Calculations on MnZnAl4Te8 (manganese zinc aluminum telluride) in C2 (ε_biax = -0.5% in the (001) plane) with GGA-PBEsol yield a longest Mn bond length in the first coordination shell of 2.671 angstrom and an out-of-plane strain ε⊥ for the (001) orientation of 0.449 %.

Calculations on monoclinic manganese(II) metavanadate (ε_biax = -3% in the (010) plane) with GGA-PBEsol yield a longest Mn bond length in the first coordination shell of 2.179 angstrom and an out-of-plane strain ε⊥ for the (010) orientation of 1.967 %.